[HSE] Ta2NbWRu2 [Cmmm], neutral Nb-on-Ru antisite, 24-atom cell, from the pure elements (remark: doubtful: it includes the strain energy of another functional's geometry): formation energy = 0.07 eV